monoclinic Ca(OH)2 (calcium dihydroxide) (C2/c) / DFT-HSE06 / computed electronic band gap: 6.2 eV
monoclinic La3Cr4AmO12 (lanthanum chromium americium oxide) (Pm) / DFT-HSE06 / computed electronic band gap: 3.1 eV